Within BEEF-vdW, Fe2PtNi [No. 139] is found to have a N(E) within ~0.2 eV of E_F of 0.619 states/eV per atom, a ⟨v_F⟩ of 4.415 10⁵ m/s, a spin polarisation near the Fermi level of -50.99 % and a maximum local spin moment of 2.798 Bohr magnetons.

Ga-site vanadium in 2H-GaP (1 in 18) was studied in r2SCAN meta-GGA, where its substitutional energy equals 0.70 eV.